compound  symmetry  functional  volume [Å³ per atom]
Y₂SiS  Cmcm  DFT-r2SCAN  21.5